Simulation summary

O-site F in amorphous In-Ga mixed oxide ([In]:[Ga] = 3:1), oxygen position formerly bound to one gallium (1.82 Å) and two indium atoms (2.23, 2.24 Å) by HISS (remark: a learned potential made the glass; not checked against measurements; one site in one model) => Fermi level, counted upwards from the conduction band minimum, at which the ion takes two electrons and parts into a neutral O vacancy and a distant ion (charge +1) 0.69 eV
F on O's site in amorphous InGaZnO4 of low density (5.53 g/cm³), at an O site originally bonded to Zn at 1.98 Å, In at 2.15 Å, In at 2.40 Å, In at 2.40 Å by r2SCAN (remark: a learned potential made the glass; not checked against measurements; one site in one model) => Fermi level, counted upwards from the conduction band minimum, at which the ion takes two electrons and parts into a neutral O vacancy and a distant ion (charge +1) 0.62 eV